First-principles data

ordered W$_{0.5}$Mo$_{0.5}$Pt (space group No. 6), tantalum atom occupying a molybdenum lattice site (next to 2 Mo, 8 Pt and 2 W), 1 in 8 by r2SCAN+SOC (remark: doubtful: it includes the strain energy of another functional's geometry) => substitution energy -0.66 eV
In$_{3}$CuSr (space group No. 107), lanthanum atom occupying a strontium lattice site, 1 in 5 by PET-OMat-S (machine-learned potential) => substitution energy -0.40 eV